DFT results

At the rev-vdW-DF2//r2SCAN+rVV10 level, the reaction GeH2* → Ge* + H2(g) (elimination from an adsorbed fragment; the group's H leaves with one of its own H atoms) bridging neighbouring atoms of two dimers in one row (Si and Si) on Si(001)-(2×1), bare except at the reaction site (surface cell area 2.36 nm²) (remark: not checked against measurements; a state with two lone dangling bonds may have a lower, spin-polarized form; includes a rearrangement after desorption) shows a desorption energy of the gaseous product of -0.58 eV.
At the r2SCAN+rVV10 level, the etch step (*CH2)(*O)2SiF + HF(g) + H2O(g) → (*CH2)(*O)SiF2 + *OH + H2O(g) (HF breaking the Si-O back bond, with H2O as the proton's relay; CH2 in place of one of the site's O neighbours) on α-cristobalite SiO<sub>2</sub>(101) slab terminated by 4.9 single Si–OH groups per nm² of surface (1.63 nm² supercell) (remark: not checked against measurements; a better way to the gas may need less) shows a desorption energy of the gaseous product of 0.56 eV.
According to r2SCAN+rVV10, the etch step *Al + *OH + HF(g) → *Al-F + H2O(g) (HF turning OH into H2O; once the site has reacted with 1 HF) on pristine α-Al<sub>2</sub>O<sub>3</sub>(0001) (surface unit cell of 1.37 nm²) (remark: not checked against measurements; a better way to the gas may need less; a surface atom is also pulled from its site) has a desorption energy of the gaseous product of 1.39 eV.
At the RPBE//r2SCAN+rVV10 level, the reaction Si-H* + SiH(NMe2)3 → Si-SiH(NMe2)2* + HNMe2 (ligand exchange on a hydrogen-ended surface) on H/Si<sub>0.5</sub>Ge<sub>0.5</sub>(100)-(2×1) with 1 H on every dimer atom (surface cell area 1.22 nm²) (remark: not checked against measurements; includes a rearrangement after desorption; one random arrangement of the alloy) shows a desorption energy of the gaseous product of -0.81 eV.
At the rev-vdW-DF2//r2SCAN+rVV10 level, the reaction O-Hf(NEt2)3* + H2O → O-Hf(NEt2)2(OH)* + HNEt2 (co-reactant's ligand exchange; following O-H* + Hf(NEt2)4 → O-Hf(NEt2)3* + HNEt2; the grafted Hf is bonded to two O of the surface) on monoclinic HfO<sub>2</sub>(-111) with hydroxyl coverages of 2.3 OH/nm² (terminal) and 2.3 OH/nm² (bridging) (surface cell area 1.31 nm²) (remark: not checked against measurements; includes a rearrangement after desorption) shows a desorption energy of the gaseous product of -0.82 eV.
At the HSE06-D3(BJ)//r2SCAN+rVV10 level, the etch step (*N)2SiF2 + HF(g) + NH3(g) → (*N)SiF3 + *NH + NH3(g) (HF breaking the Si-N back bond, with NH3 as the proton's relay; once the site has reacted with 1 HF) on amorphous Si3N4 with 4.3 F and 4.3 NH per nm² (at the Si that starts bonded to F at 1.58, F at 1.58, N at 1.72 and N at 1.74 Å, whose 1.72 Å bond breaks, 1.16 nm² cell) (remark: not checked against measurements; a better way to the gas may need less; its edge-sharing tetrahedra may be unusually reactive; one patch of a glass that a learned potential made; one site of one small amorphous model; the surface is metastable, as it has a lower form) shows a desorption energy of the gaseous product of 0.42 eV.
At the rev-vdW-DF2//r2SCAN+rVV10 level, the reaction H* + H* → H2(g) (recombinative desorption) at neighbouring atoms of two dimers in one row (Si-H and Si-H) on otherwise uncovered Si(001)-2×1 surface, one P atom buried just below the reacting site (surface cell area 2.36 nm²) (remark: not checked against measurements; a bare dimer is flat rather than buckled in some state; includes a rearrangement after desorption) shows a desorption energy of the gaseous product of -0.50 eV.